First-principles data

## sapphire (aluminium oxide), calcium substitutional on aluminum (Ca_Al), charge 0, spin 1/2, about C1 symmetry, nucleus: Al with 6 O at 1.84 to 2.00 Å, 1.87 Å from the atom with the most spin
DFT-HSE06 results
remark: the sign means little, as η is near 1
²⁷Al C_Q: -2.25 MHz
electric field gradient asymmetry parameter: 0.93

## wurtzite AlN (P63mc), Zr on Al's site next to a vacancy of Al, charge 0, spin 1, about Cs symmetry, nucleus: Al with 4 N at 1.87 to 1.89 Å, 1.89 Å from the atom with the most spin, mean of 2 alike
r²SCAN on HSE06 geometries results
²⁷Al C_Q: 3.79 MHz
site spin magnetisation (Voronoi-cell integration): 0.001 electrons